{"formula": "Ir1 Ta1", "sg": "Pm3̄m, No. 221", "xc": "r2SCAN+SOC", "calculated band gap [eV]": 0.00}
{"formula": "ordered Mg₀.₂Zn₀.₈S₀.₂Se₀.₈", "sg": "R3m, No. 160", "case": "biaxially strained by -0.75% in the (101̄0) plane", "xc": "vdW-DF2", "calculated band gap [eV]": 1.30}
{"formula": "Ba1 Cu2 Pt3", "sg": "P6/mmm, No. 191", "case": "-2.4% uniaxial strain parallel to [0001]", "xc": "DFT-HSE06", "calculated band gap [eV]": 0.00}
{"formula": "C10H12N2", "sg": "P-1", "xc": "B1WC", "calculated band gap [eV]": 3.98}
{"formula": "Ge1 In1 P1", "sg": "Cm, No. 8", "xc": "DFT-HSE06", "calculated band gap [eV]": 0.00}
{"formula": "C12 O12 Ru4 S4", "sg": "I4̄3m, No. 217", "case": "at p = 3 GPa", "xc": "GLLB-SC", "calculated band gap [eV]": 3.99}
{"formula": "P2 Te1", "sg": "P3̄m1, No. 164", "case": "at p = 1 GPa", "xc": "rev-vdW-DF2", "calculated band gap [eV]": 0.00}
{"formula": "ordered HgS₀.₇₅Se₀.₂₅", "sg": "P4̄m2, No. 115", "xc": "N12", "calculated band gap [eV]": 0.00}
{"formula": "Pb2 S3 Sn1", "sg": "Immm, No. 71", "case": "optimized from an Immm cell", "xc": "DFT-PBEsol", "calculated band gap [eV]": 0.00}
{"formula": "I6 Li1 Ta1", "sg": "C2/m, No. 12", "xc": "HSE06+D3", "calculated band gap [eV]": 1.53}
{"formula": "KAsHf2O6", "sg": "Amm2", "xc": "DFT-r2SCAN", "calculated band gap [eV]": 3.79}
{"formula": "CoNiAlSi2", "sg": "P2/c", "xc": "DFT (LDA)", "calculated band gap [eV]": 0.00}
{"formula": "Ga4 Hg1 In1 Se8", "sg": "P4̄2m, No. 111", "case": "biaxially strained by +0.5% in the (001) plane", "xc": "DFT-r2SCAN", "calculated band gap [eV]": 0.00}
{"formula": "C1 F1 Sr1", "sg": "C2/m, No. 12", "case": "biaxially strained by -1.5% in the (001) plane", "xc": "evGW0@r2SCAN", "calculated band gap [eV]": 6.72}
{"formula": "L12 PtNi3", "sg": "Pm-3m", "case": "no spin", "xc": "HSEsol", "calculated band gap [eV]": 0.00}
{"formula": "Mg3 N4 Pb1 Sr1", "sg": "P1̄, No. 2", "case": "P1-ordered, unlike-pair fraction 27%", "xc": "evGW@r2SCAN", "remark": "doubtful: a label or description may not fit the structure that was computed", "calculated band gap [eV]": 1.50}